First-principles data

Formula, Symmetry, Case, Method, Remark, Ballistic conductance per width (Fermi level shifted by -0.2 eV) [G₀/nm], Ballistic conductance per width (Fermi level shifted by -0.1 eV) [G₀/nm], Ballistic conductance per width (Fermi level shifted by +0.1 eV) [G₀/nm], Ballistic conductance per width (Fermi level shifted by +0.2 eV) [G₀/nm]
HfN, Fm-3m, "freestanding 1.13-nm-thick (100)-oriented thin film, 5 atomic layers, 300 K, current along [011]", PBEsol on rescaled r2SCAN geometries, not checked against measurements, 14.3, 14.6, 14.2, 14.5